GaAlP2 (R3m) by DFT-LDA -> V/N 19.9 Å^3/atom